DFT results

We ran r2SCAN+rVV10 on a short-circuited TiN(111)/Al0.67Sc0.33N(0001)/TiN(111) capacitor with a wurtzite film and Ti-terminated electrodes (8 cation planes thick, ordered alloy with zigzag chains of the rarer cation, rock-salt TiN strained to fit the film, single domain, with 1/3 N added for each outermost cation at its top interface, at the bottom electrode) (remark: this method missed its lab check; the electrode is strained by up to 5.6%; an interface reacted; carriers spilled into the film in r2SCAN+rVV10, so barriers and fields reflect a pinned band edge, not the interface; includes any change in the interface's bonding) and found that its Φ_n(P away from electrode) − Φ_n(P toward electrode) is -1.15 eV, its electron barrier change ΔΦ_n upon switching, scaled to the thick-film limit (polarization away from the electrode minus toward it) is -1.03 eV and its λ_eff is -0.043 angstrom.